First-principles data

compound, symmetry, case, functional, remark, result
BaCdAsF, P4/nmm, -1.5% uniaxial strain along [001], r2SCAN, -, harmonic average of the effective mass of holes over crystal directions 0.425 m₀
RhAuCu4, Pmmm, -3% biaxial strain in the (001) plane, PET-OMAD-S (machine-learned potential), -, volume 12.5 A^3/atom
Ba2MnZn2As2O2, I4/mmm, spin polarisation off, N12, -, N(E) within ~0.4 eV of EF 0.621 states/eV per atom
hexagonal Laves phase Mn2Co3Ge, -, -, PBEsol, -, isotropic aggregate VS 2.606 km/s; Debye temperature (elastic) 382.0 K
YPd2Al3, P6/mmm, -, rev-vdW-DF2, -, N(E) within ~0.2 eV of EF 0.424 states/eV per atom
Sn2ZnCdTe4, P3m1, -, HSE06, -, calculated minimum direct band gap 0.620 eV
MgCd2HgS4, P3m1, -, PBEsol, -, lowest Γ-point phonon frequency excluding acoustic modes (imaginary reported as negative) 27.70 cm^-1
Ca4PdSe6, R-3c, -, PBEsol, -, bulk modulus B 40 GPa
HfMn2As2, I4/mmm, -, PBEsol+DMFT, -, highest long-lived on-site d-electron moment in the paramagnetic (PM) phase 0.461 Bohr magnetons; largest unscreened (instantaneous) d-shell local moment 1.938 Bohr magnetons; effective mass enhancement 1.471
Sc5CuSe6S2, R3m, +0.5% equibiaxial strain in (0001), PBEsol, -, volume 22.8 A^3/atom
Co2Pb5, R-3m, -, MACE-MPA-0 (machine-learned potential), -, C44 29.72 GPa; νH 0.353; polycrystalline longitudinal sound velocity 2.586 km/s; isotropic aggregate VS 1.233 km/s; Debye temperature (elastic) 140.9 K
C7H7ClO4, P-1, -, r2SCAN+D3(BJ), doubtful, harmonic average of the effective mass of holes over crystal directions 5.164 m₀
Mg2Hg4SSe5, P3m1, "(0001) biaxial strain, ε∥ = -3%, ε⊥ = 0", SevenNet-l3i5 (machine-learned potential), -, E(ε) − E(0) 17.43 meV atom⁻¹; mean in-plane stress σ∥ (positive = tensile) -3.403 GPa
PbZrO3, Amm2, "ε = +1.5% along [001], all other strain components zero", AK13, -, harmonic average of the effective mass of holes over crystal directions 0.800 m₀
Ca4As2ClI, R-3m, -, PET-OMat-S+D3(BJ) (machine-learned potential), -, bulk modulus B 35 GPa
Cs2Pb2AsP, R3m, -, r2SCAN, -, electron effective mass m* 0.48 m₀
Sr2SnI6, R-3m, at 3 gigapascals, HSE06+D3, -, calculated bandgap 2.46 eV
FeBr3, R-3, at 0.5 gigapascals, HSE06, -, magnetization M 0.00 μ_B/atom
MgErNi4, F-43m, -, r2SCAN, -, volume 13.7 A^3/atom
Hf2Zr2Se7Te, Cm, at 6 gigapascals, HSE06+D3(BJ), -, N(E) within ~0.4 eV of EF 0.115 states/eV per atom
AgCuHgSnSe4, Ama2, -, LDA, -, formation energy -0.12 eV atom⁻¹
ScNiO3, R-3c, -, r2SCAN, -, formation energy -2.36 eV atom⁻¹
VRe, Pm-3m, -, LDA, doubtful: it includes the strain energy of another functional's geometry, energy difference ΔE with respect to the Imma phase -34.02 meV atom⁻¹
InZr3C2 MAX phase, -, -, PBEsol, -, volume 16.1 A^3/atom
FeCo2Pt5, Imma, -, PET-OMat-S (machine-learned potential), -, formation energy -0.14 eV atom⁻¹
LiBaAgHfS4, P-42c, -, PBEsol0, -, optical absorption threshold at 10 per micron 4.165 eV; optical reflectance for 589 nm light 15.16 %; n at 589 nm 2.276; imaginary refractive index (589 nm) 0.000; n at 193 nm 2.498; imaginary refractive index (193 nm) 1.642
Cr5Ir, P4/mmm, -1% biaxial strain in the (100) plane, r2SCAN, doubtful, N(E) within ~0.2 eV of EF 0.768 states/eV per atom; spin polarization near the Fermi level 86.90 %; maximum atom-resolved spin moment 2.712 Bohr magnetons; E(ε) − E(0) 2.279 meV atom⁻¹; mean in-plane stress σ∥ (positive = tensile) -3.023 GPa
MgSnO2, Pmn2_1, keeping the CdSnO2 lattice, PBEsol, doubtful, harmonic average of the effective mass of holes over crystal directions 1.131 m₀
Fe6SiGe, P4/mmm, spin polarisation off, PBEsol, -, N(E) within ~0.2 eV of EF 1.707 states/eV per atom; energy difference E − E(FM start) 177.3 meV per Fe atom
RuPtAl2, Pmmm, "P4/mmm configuration, 33% heteroatomic pairs", RPA@r2SCAN, -, energy measured from that of the P4/mmm ordering with an unlike-pair fraction of 67% 34.01 meV atom⁻¹
Ti2SnN, P6_3/mmc, +2% equibiaxial strain in (0001), LDA, -, N(E) within ~0.2 eV of EF 0.712 states/eV per atom
Hf2SnO, Fdd2, -, HSE06, -, N(E) within ~0.2 eV of EF 0.181 states/eV per atom